Computed values

Q: What does r2SCAN ΔSCF on r2SCAN+rVV10 geometries give for a C atom (in C4H10AlO; bonded to H, O and 2 C) of reacted AlMe2(OiPr) (split into C4H10AlO (on Ru) and CH4 (with H from the slab, with no bond to the surface)) on Ru(0001) slab with H adatoms in threefold fcc sites at full monolayer coverage (coverage 0.99 per nm²) (remark: its lab check passed, but had no case like this; other products may be lower)?
A: The E_B(C 1s) (E_F = 0, calibrated to one experimental line) is 285.95 eV.

Task: estimate the LDA on r2SCAN+rVV10 geometries result for a shorted capacitor of polar (Pca21) Hf0.5Zr0.5O2 (111) between Ru(0001) electrodes (6 cation planes thick, ordered alloy, hcp Ru strained to fit the film, abrupt single-domain model, polarization counted from cubic fluorite, polarized from bottom to top, with one O vacancy just under cation plane 6 from the bottom (by its place in the cubic fluorite), on a site that is threefold in the bulk, one per 45 Å², neutral cell) (remark: not checked against measurements).
Answer: E_f(vacancy) (vs. O2 at 0 K, uncorrected) 5.04 eV

Task: estimate the transition-state theory on HSE06-D3(BJ)//r2SCAN+rVV10 result for HfCl4 adsorbed on a full inhibitor layer of acetic acid (bound by AcOH + OH* → C2H3O2* + H2O; 4.1 per nm²), less one molecule per cell, on amorphous TiO2 with 4.1×10¹⁴ OH/cm² (1.46 nm² cell, gas at 10 Pa) (remark: not checked against measurements; one patch of a glass that a learned potential made; with estimated vibrations).
Answer: log10 of the equilibrium site occupancy (fraction of sites) by the intact molecule at 250 °C, neglecting reactions -0.4

Q: What does transition-state theory on HSE06-D3(BJ)//r2SCAN+rVV10 give for the reaction toluidine → C7H8N* + H* (by N-H scission, opening one of the surface's Si-N bonds; toluidine = p-toluidine) on a-Si3N4 surface bearing 4.3 NH2 groups and 4.3 NH groups per nm² (1.16 nm² cell, gas at 10 Pa) (remark: r2SCAN+rVV10 missed its lab check on sticking probabilities; its edge-sharing tetrahedra may be unusually reactive; one patch of a glass that a learned potential made; the slab has a lower form)?
A: The k_B T² d ln k/dT for the reaction from the adsorbed state at 250 °C is 1.56 eV, the log10 of the rate constant from the adsorbed state in s⁻¹ at 250 °C is -3.0, the log10(k_rev/s⁻¹) at 250 °C is -6.0 and the decadic logarithm of the reaction probability per incident molecule at 250 °C is -12.5.

Q: What does r2SCAN ΔSCF on r2SCAN+rVV10 geometries give for a C atom (bonded to 2 H and 2 C) of intact adsorbed EtCOOH on Ir(111) (clean surface) (coverage 0.98 per nm²) (remark: its lab check passed, but had no case like this; the hole is probably overscreened in this small cell; a charge-transfer final state, so the main line may lie higher)?
A: The E_B(C 1s) (E_F = 0, calibrated to one experimental line) is 285.64 eV.

Task: estimate the ωB97M-V//ωB97X-D3(BJ) result for the GeF4 + NH3 dissociation channel of the isolated GeF4(NH3) molecule (remark: not checked against measurements).
Answer: 0 K bond dissociation energy 0.72 eV

Q: What does DFT-HSE06 give for a Si atom (bonded to 4 C at 1.83 to 2.01 Å; 0.8 Å into the 4H-SiC from the interface at the Si face (0001) of 4H-SiC) in a stack of SiO2 on the {0001} faces of 4H-SiC (structural model 2) (remark: one small model of the interface)?
A: The IAO partial charge on Si in the ground state is 1.01 e.

Task: estimate the DFT (LDA) result for Al-doped rutile TiO2 with 1 Al replacing Ti and 1 interstitial H per 16 formula units (lowest arrangement found, stress-free, space group P1, the ideal rutile cell's axes a ≤ b, single domain at 0 K and fixed strain) (remark: the same calculation in r2SCAN+rVV10 missed its lab check; the rutile cell can't hold a distortion that may lower it; functionals disagree over twofold along one direction; undoped rutile TiO2 comes out much too soft).
Answer: lowest principal static dielectric constant 96.5, second-largest principal static dielectric constant 121 and max. principal static k-value 198

Q: What does B2GP-PLYP-D3(BJ)//ωB97X-D3(BJ) give for Br⁻ production by DEA to gas-phase AlFBr2 with AlFBr as the neutral fragment (remark: not checked against measurements)?
A: The 0 K thermochemical limit for the reaction is 0.95 eV.

Task: estimate the r2SCAN+rVV10 result for a surface In atom (bonded to 3 P, and to Cl of the adsorbate; 0.4 Å below the adsorbate-free surface's top heavy atom; one of 2 alike) beside intact adsorbed HfCl4 on clean InP(110) surface (coverage 0.68 per nm²).
Answer: minimum In–P bond length 2.51 Å, maximum In–P bond length 2.56 Å and surface–adsorbate In–Cl bond length 2.69 Å

Q: What does DFT-HSE06 give for orthorhombic OsSc3C4 (space group Immm, orthorhombic) (r2SCAN structure, axes a < b < c)?
A: The Sharvin conductance per unit area through the (111) plane is 0.429 ×10¹⁵ S/m².

Q: What does r2SCAN+rVV10//rev-vdW-DF2 give for the reaction CH3CHCH* → CH3CCH* + H* on Mo/Si-terminated tetragonal MoSi2(110) (remark: not checked against measurements)?
A: The reaction energy with each species adsorbed separately is -0.46 eV.